Simulation summary

Crystal & Symmetry & Case & Method & Result & observed \\
\hline
Al$_{2}$CaHfO$_{6}$ & R32 & at 5 GPa & r²SCAN & lattice constant a 5.162 Å; lattice constant c 12.39 Å; density 6.423 g/cm³; mean distance to the nearest neighbour 1.915 Å; shortest distance from O to its first shell of neighbours 1.835 Å; longest distance from O to its first shell of neighbours 2.028 Å & - \\
Se$_{2}$W & - & two-dimensional crystal & GGA-PBE & lattice constant a 3.318 Å; mean distance to the nearest neighbour 2.548 Å; height between the outermost atoms 3.359 Å & - \\
cubic CsSnI3 & Pm-3m & -0.8% biaxial strain in the (111) plane & GGA-PBEsol & lattice constant a 6.147 Å; density 4.522 g/cm³; mean distance to the nearest neighbour 3.323 Å; shortest distance from Cs to its first shell of neighbours 4.320 Å; longest distance from Cs to its first shell of neighbours 4.373 Å; strain normal to the (111) plane 1.044 % & unstrained CsSnI3 (α, cubic perovskite, Pm-3m): a = 6.219 Å (high-temperature phase, stable above 426 K) \\
Al$_{6}$As$_{3}$PSb$_{2}$ & P3m1 & - & GGA-PBE & lattice constant a 4.131 Å; lattice constant c 20.44 Å; density 3.635 g/cm³; mean distance to the nearest neighbour 2.497 Å; shortest distance from Al to its first shell of neighbours 2.395 Å; longest distance from Al to its first shell of neighbours 2.690 Å & - \\